[PBE0-D3(BJ)//ωB97X-D3(BJ)] the gas-phase dissociative ionization e⁻ + W(CO)4(NMe3) → W(CO)4⁺ + NMe3 + 2 e⁻ (remark: not checked against measurements): thermochemical threshold energy at 0 K = 9.96 eV
[r²SCAN-D4//ωB97X-D3(BJ)] gas-phase dissociative ionization e⁻ + AsMe2(OSiMe3) → AsMe(OSiMe3)⁺ + CH3 + 2 e⁻ (remark: not checked against measurements): thermochemical threshold energy at 0 K = 9.63 eV
[CCSD(T)//ωB97X-D3(BJ)] polar dissociation of an isolated TiCl4(NH3) molecule to TiCl4⁻ and NH3⁺ by electron impact (remark: not checked against measurements; some of this molecule's thresholds have a large triples correction): thermochemical threshold energy at 0 K = 8.07 eV
[PBE0-D3(BJ)//ωB97X-D3(BJ)] gas-phase dissociative electron attachment e⁻ + Co(NH2)(cod) → Co(NH2)⁻ + cod, cod: 1,5-cyclooctadiene (remark: not checked against measurements): thermochemical threshold energy at 0 K = 1.14 eV
[B2GP-PLYP-D3(BJ)//ωB97X-D3(BJ)] gas-phase dissociative electron attachment e⁻ + Nb(iPr)F4 → Nb(iPr)F3⁻ (rearranged) + F (remark: not checked against measurements; a ground state's spin is unsure): thermochemical threshold energy at 0 K = 4.44 eV
[CCSD(T)//ωB97X-D3(BJ)] gas-phase ion-pair formation e⁻ + MgCl(NEt2) → Mg(NEt2)⁺ (rearranged) + Cl⁻ + e⁻ (remark: not checked against measurements): thermochemical threshold energy at 0 K = 7.94 eV
[PBE0-D3(BJ)//ωB97X-D3(BJ)] the gas-phase dissociative ionization e⁻ + AsCl2(NiPr2) → AsCl(NiPr2)⁺ + Cl + 2 e⁻ (remark: not checked against measurements): thermochemical threshold energy at 0 K = 9.89 eV
[B2GP-PLYP-D3(BJ)//ωB97X-D3(BJ)] gas-phase dissociative electron attachment e⁻ + Mg(EtCp)(NH2) → Mg(EtCp) + NH2⁻ (remark: not checked against measurements): thermochemical threshold energy at 0 K = 2.90 eV
[CCSD(T)//ωB97X-D3(BJ)] gas-phase ion-pair formation e⁻ + GaH(NMe2)2 → GaH(NMe2)⁻ + NMe2⁺ (rearranged) + e⁻ (remark: not checked against measurements): thermochemical threshold energy at 0 K = 7.72 eV
[ωB97M-V//ωB97X-D3(BJ)] the gas-phase dissociative electron attachment e⁻ + La(NMe2)3 → La(NMe2)2⁻ + NMe2 (remark: not checked against measurements): thermochemical threshold energy at 0 K = 2.87 eV
[PBE0-D3(BJ)//ωB97X-D3(BJ)] gas-phase dissociative electron attachment e⁻ + SbH(tBu)2 → Sb(tBu)2 + H⁻ (remark: not checked against measurements): thermochemical threshold energy at 0 K = 2.16 eV
[B2GP-PLYP-D3(BJ)//ωB97X-D3(BJ)] the gas-phase dissociative ionization e⁻ + Zr(NMe2)3 → Zr(NMe2)2 + NMe2⁺ (rearranged) + 2 e⁻ (remark: not checked against measurements; a ground state's spin is unsure): thermochemical threshold energy at 0 K = 9.74 eV
[ωB97M-V//ωB97X-D3(BJ)] gas-phase dissociative electron attachment e⁻ + Te(tBu)Cl → TeCl⁻ + tBu (remark: not checked against measurements): thermochemical threshold energy at 0 K = -0.25 eV
[PBE0-D3(BJ)//ωB97X-D3(BJ)] gas-phase dissociative ionization e⁻ + Mg(EtCp)(OH) → Mg(EtCp)⁺ + OH + 2 e⁻ (remark: not checked against measurements): thermochemical threshold energy at 0 K = 10.88 eV
[B2GP-PLYP-D3(BJ)//ωB97X-D3(BJ)] gas-phase dissociative electron attachment e⁻ + SeMe(NHtBu) → Se(NHtBu)⁻ + CH3 (remark: not checked against measurements): thermochemical threshold energy at 0 K = 0.86 eV
[CCSD(T)//ωB97X-D3(BJ)] polar dissociation of gaseous ZnCl(OAc) under electron impact (negative ion: ZnCl⁻, positive ion: rearranged OAc⁺) (remark: not checked against measurements): thermochemical threshold energy at 0 K = 10.15 eV
[r²SCAN-D4//ωB97X-D3(BJ)] gas-phase dissociative ionization e⁻ + MoCl4(thf)2 → MoCl4(thf)⁺ + THF + 2 e⁻, thf: tetrahydrofuran (remark: not checked against measurements): thermochemical threshold energy at 0 K = 8.42 eV
[PBE0-D3(BJ)//ωB97X-D3(BJ)] appearance of WOCl3(thf)⁺ from gas-phase WOCl4(thf) by electron impact, with neutral Cl and 2 electrons as the other products, thf: tetrahydrofuran (remark: not checked against measurements): thermochemical threshold energy at 0 K = 9.97 eV
[r²SCAN-D4//ωB97X-D3(BJ)] gas-phase dissociative electron attachment e⁻ + HfH(NMe2)2 → HfH(NMe2) + NMe2⁻ (remark: not checked against measurements; the spin-orbit correction may lower a closed shell slightly too much): thermochemical threshold energy at 0 K = 3.65 eV
[PBE0-D3(BJ)//ωB97X-D3(BJ)] gas-phase dissociative electron attachment e⁻ + W(C2Me2)(CO)5 → W(CO)5⁻ + MeC≡CMe, C2Me2: 2-butyne (remark: not checked against measurements): thermochemical threshold energy at 0 K = -0.88 eV
[PBE0-D3(BJ)//ωB97X-D3(BJ)] the gas-phase ion-pair formation e⁻ + MoF5(SMe) → MoF5⁻ + SMe⁺ (rearranged) + e⁻ (remark: not checked against measurements): thermochemical threshold energy at 0 K = 6.16 eV
[r²SCAN-D4//ωB97X-D3(BJ)] the gas-phase dissociative electron attachment e⁻ + CoCp(C4H6) → Co(C4H6) + Cp⁻, ligand: butadiene (remark: not checked against measurements; the double hybrid and the other functionals disagree; a ground state's spin is unsure): thermochemical threshold energy at 0 K = 2.54 eV
[CCSD(T)//ωB97X-D3(BJ)] the gas-phase dissociative ionization e⁻ + PMe2(OSiMe3) → PMe(OSiMe3) + CH3⁺ + 2 e⁻ (remark: not checked against measurements): thermochemical threshold energy at 0 K = 12.88 eV
[PBE0-D3(BJ)//ωB97X-D3(BJ)] dissociative electron attachment to gas-phase Cr(CO)5(PH3) producing Cr(CO)4(PH3)⁻ and CO (remark: not checked against measurements): thermochemical threshold energy at 0 K = 0.14 eV